{"compound": "H2O adsorbed on α-cristobalite SiO2(101) with 4.9 Cl per nm²", "system": "adsorbed without dissociation, 0.61/nm²", "method": "RPBE-D3//r2SCAN+rVV10", "remark": "not checked against measurements", "Ead (negative values indicate attraction to the surface) [eV]": -0.15}